Simulation summary

Task: estimate the DFT-HSE06 result for TaI2Cl2 [Immm, orthorhombic].
Answer: calculated energy band gap 2.00 eV

Q: What does DFT-PBE give for Hg2PbSe2Cl2 [I212121, orthorhombic]?
A: The calculated energy band gap is 1.71 eV.

Task: estimate the PBE0 result for ordered Ge0.5Si0.5HCl3 [Pmn21, orthorhombic].
Answer: calculated energy band gap 7.45 eV

Q: What does DFT-HSE06 give for CrCuSrS3 [Cmcm, orthorhombic]?
A: The calculated energy band gap is 0.88 eV.

Task: estimate the GW (G0W0 from r²SCAN) result for PbRa2TeO6 [R-3, rhombohedral] (start: r²SCAN).
Answer: calculated energy band gap 3.35 eV

Task: estimate the DFT-HSE06 result for CuSiO2F2 [Cmcm].
Answer: calculated energy band gap 4.55 eV

Q: What does DFT-PBE give for CdPt2Tm [Fm-3m, cubic] (remark: 4f levels left out)?
A: The calculated energy band gap is 0.00 eV.

Task: estimate the r²SCAN+U result for zircon-type CrYO4.
Answer: calculated energy band gap 0.39 eV

Task: estimate the DFT-HSE06 result for SiP2O7 [P63/m, hexagonal].
Answer: calculated energy band gap 8.22 eV

Q: What does r²SCAN+D4 give for Si4(NH3)NH4Br7 [P1] (no spin)?
A: The calculated energy band gap is 3.70 eV.

Task: estimate the GW (G0W0 from r²SCAN) result for tetragonal GeS2 [I-42d, tetragonal] (start: r²SCAN).
Answer: calculated energy band gap 4.09 eV
Experimentally, GeS2 (amorphous) has an optical gap of 3.15 eV.

Q: What does DFT-PBE give for PdV5 [P-3m1, trigonal] (non-spin-polarized)?
A: The calculated energy band gap is 0.00 eV.